{"compound": "amorphous InGaZnO4", "system": "O atom (bonded to 3 In; 3.46 Å from the defect) at interstitial H (charge +1; as a hydroxyl; nearest metals Zn at 2.2 Å, Zn at 2.4 Å, In at 2.5 Å, Ga at 2.7 Å and Ga at 2.8 Å)", "method": "DFT-r2SCAN", "remark": "such values missed their lab check; a learned potential made the glass", "¹⁷O quadrupolar coupling constant C_Q [MHz]": 5.58, "EFG tensor asymmetry": 0.19}
{"compound": "RuAl", "space_group": "Pm-3m", "system": "H bound to the Al vacancy", "method": "r2SCAN+rVV10 on rescaled r2SCAN geometries", "remark": "not checked against measurements; the lone vacancy reconstructs, with one Ru atom moved from its own site to a site of Al", "log₁₀ cv for 50% H trapping at 100 °C (cv in vacancies per host atom)": -8.5, "log₁₀ cv for 50% H trapping at 400 °C (cv in vacancies per host atom)": -4.7, "log₁₀ cv for 50% H trapping at 800 °C (cv in vacancies per host atom)": -3.0}
{"compound": "process e⁻ + SO2(OH) → SO2 + OH⁻ (dissociative attachment, gas phase)", "method": "PBE0-D3(BJ)//ωB97X-D3(BJ)", "remark": "not checked against measurements", "thermochemical reaction threshold ΔE(0 K) [eV]": -0.22}
{"compound": "free-standing brookite TiO2(001) slab with 3 cation layers", "system": "indices in the a, b, c = 9.2, 5.4, 5.1 Å setting, adsorbate-free", "method": "PBEsol on r2SCAN+rVV10 geometries", "remark": "not checked against measurements; it may have no barrier to the lower form; these methods wrongly put other TiO2 phases below rutile; only metastable", "excess energy over the rutile-type (P42/mnm) bulk crystal [meV per cation]": 571.2}
{"compound": "4H-SiC", "space_group": "P63mc", "system": "Ge migration by the vacancy mechanism, path: the lowest for long-range travel, on Si's site, paired with a vacancy of Si, charge 0", "method": "DFT-r2SCAN", "remark": "a rival form or path lies close; the pair may not be bound; the supercell may bias an open shell's anisotropy; not checked against measurements", "dE_m/dε for in-plane biaxial strain, (001) plane (ε > 0 in tension) [meV/%]": -222, "lower limit over orientations of the slope of hopping barrier versus tensile strain, uniaxial loading along [100] [meV/%]": -145, "upper limit over orientations of the slope of hopping barrier versus tensile strain, uniaxial loading along [100] [meV/%]": 4}
{"compound": "Ru adatom (single atom) on defect-free freestanding graphene", "method": "RPBE on r2SCAN+rVV10 geometries", "remark": "the same calculation in r2SCAN+rVV10 missed its lab check", "Eb at the lowest-energy site, relative to the free atom (positive = bound) [eV]": 0.92, "transition-state energy for penetration relative to the free atom [eV]": 6.32}
{"compound": "gas-phase ion-pair formation e⁻ + AlCl(NMe2)2 → Al(NMe2)2⁺ + Cl⁻ + e⁻", "method": "r2SCAN-D4//ωB97X-D3(BJ)", "remark": "not checked against measurements", "thermochemical reaction threshold ΔE(0 K) [eV]": 7.99}
{"compound": "Hf0.5Zr0.5O2:Sc,F (P21/c monoclinic) with 6.25% cation-site Sc and 3.12% anion-site F", "system": "stress-free, Hf15Zr15Sc2O62F2 SQS supercell, one configuration", "method": "HSE06 on r2SCAN+rVV10 geometries", "remark": "not checked against measurements", "calculated band gap (counting any defect levels) [eV]": 5.44}
{"compound": "amorphous SiO2 with 4.1 OH per nm²", "system": "MoCl5 adsorbed on a full inhibitor layer of tris(dimethylamino)(methyl)silane (bound by SiMe(NMe2)3 + H* → SiC5H15N2* + C2H7N; 1.4 per nm²), 1.45 nm² cell", "method": "optB88-vdW//r2SCAN+rVV10", "remark": "not checked against measurements; one patch of a glass that a learned potential made; the adsorbed precursor is ionized, so this holds only at about one per cell; the slab has a lower form", "molecular E_ads, negative for exothermic adsorption [eV]": -0.98}
{"compound": "N dangling bond (backed by two Si and one Al) near the interface of Si3N4 on the polar faces of Al0.25Ga0.75N", "system": "1.2 Å into the amorphous Si3N4 from interface 1, the metal face, (0001), of Al0.25Ga0.75N against Si3N4, total charge 0, reaction: N-H + H′2 → N-H′ + HH′", "method": "HISS", "remark": "one path at one site in one model; an end point may not be fully relaxed; not checked against measurements", "energy of the initial state with respect to a lone neutral passivated site and a free H2 molecule [eV]": 1.28}
{"compound": "OsCp2 adsorbed on hydroxylated α-Al2O3(0001), with 15.3 bridging OH per nm²", "system": "adsorbed as the whole molecule, 0.73 per square nanometre", "method": "r2SCAN+rVV10", "energy cost of deforming the surface to its adsorbed geometry [eV]": 0.03, "E_def(adsorbate) [eV]": 0.02, "interaction energy of the deformed adsorbate and surface [eV]": -0.90, "change in nonlocal dispersion energy on adsorption [eV]": -0.46}
{"compound": "an O vacancy near the interface of amorphous HfO2 on amorphous In2O3", "system": "2.4 Å into the amorphous In2O3 from interface 1, at a site bonded to 4 In", "method": "HISS", "remark": "one site in one model; shallow levels aren't counted; a lower structure may be missing", "charge state stable throughout the band gap of amorphous In2O3 [e]": 2}